First-principles data

[r2SCAN] ZnSe (zinc selenide), defect pair of substitutional In on the Zn site and substitutional Cl on the Se site (In_Zn–Cl_Se), charge 0: Bader charge of Se (mean over 2 atoms 4.2 Å from the defect's centre) = -0.79 e, Bader charge of Se (mean over 2 atoms 4.5 Å from the defect's centre) = -0.79 e, Bader charge of Zn (mean over 2 atoms 4.6 Å from the defect's centre) = 0.79 e, Bader charge of Zn (one atom 4.8 Å from the defect's centre) = 0.80 e, Bader charge of Zn (one atom 5.1 Å from the defect's centre) = 0.81 e
[r2SCAN] GaAs (gallium arsenide), defect pair of substitutional Se on the As site and substitutional Be on the Ga site (Se_As–Be_Ga), charge 0, atom: Se with 1 Be at 2.39 Å and 3 Ga at 2.55 Å, part of the defect: Bader charge of Se (ground state) = -0.89 e